Computed values

Q: What does HISS give for a Mg substitutional on Ti (Mg_Ti) in tetragonal strontium titanate (net spin 1 μB at charge -1 and 0 μB at charge -2) (remark: one charge is never the lowest (negative U); depends on the cell's size; may include a distortion of the host itself; such values missed their lab check)?
A: The effective phonon energy (charge -1, along the -1/-2 configuration coordinate) is 34 meV, the relaxation energy (charge -2, from the geometry of charge -1) is 1.49 eV, the Huang Rhys factor (charge -2, from the geometry of charge -1) is 37, the effective phonon energy (charge -2, along the -1/-2 configuration coordinate) is 35 meV and the emission width at 0 K (electron capture at charge -1) is 0.59 eV.

Q: What does DFT (r2SCAN) give for a Cr substitutional on Hf (Cr_Hf) in HZO (Pc) (net spin 1 μB at charge +1 and 2 μB at charge 0) (remark: such values missed their lab check)?
A: The effective phonon energy (charge +1, along the +1/0 configuration coordinate) is 30 meV, the relaxation energy (charge 0, from the geometry of charge +1) is 1.12 eV, the Huang Rhys factor (charge 0, from the geometry of charge +1) is 32, the effective phonon energy (charge 0, along the +1/0 configuration coordinate) is 29 meV and the emission width at 0 K (electron capture at charge +1) is 0.53 eV.

Task: estimate the DD-r2SCAN result for Mg on Si's site next to Ti on Si's site in β-Si3N4 (P63/m) (net spin 0 μB at charge 0 and 1 μB at charge -1, in a metastable form at charge -1) (remark: one vibration describes it poorly; such values missed their lab check).
Answer: effective phonon energy (charge 0, along the 0/-1 configuration coordinate) 91 meV, Huang Rhys factor (charge -1, from the geometry of charge 0) 89 and effective phonon energy (charge -1, along the 0/-1 configuration coordinate) 37 meV